Computed values

Q: What does r2SCAN shifted to the HSE06 gap + spin-orbit coupling give for monoclinic CsMgPbRb (space group P2<sub>1</sub>/m)?
A: The calculated onset above band gap is 0.36 eV, the onset of direct absorption at 10 per μm is 1.19 eV, the direct absorption at 589 nm is 56 per μm and the efficiency of an ideal solar cell 0.5 μm thick by direct absorption is 1.4 %.